Computed values

At the PET-OMAD-S (machine-learned potential) level, MAX-phase InNZr₂ (+1% biaxial strain in the (11-20) plane) shows a lowest optical-branch frequency at the BZ center (negative for an imaginary mode) of 56.24 cm^-1.

According to DFT (PBEsol), Ag₅Sc in #123 has a lowest optical-branch frequency at the BZ center (negative for an imaginary mode) of 81.18 cm^-1.

According to DFT (r2SCAN), CsLaSeTe in #160 has a lowest optical-branch frequency at the BZ center (negative for an imaginary mode) of 49.63 cm^-1, a mean high-frequency relative permittivity of 5.159, a directionally averaged long-wavelength refractive index of 2.271 and a Δn (n_e − n_o) of -0.230.

At the MACE-MPA-0+D3(BJ) (machine-learned potential) level, Ba₂LaO₆Ru in #2 (+0.5% biaxial strain in the (100) plane) (remark: not the ground state) shows a lowest optical-branch frequency at the BZ center (negative for an imaginary mode) of 49.72 cm^-1.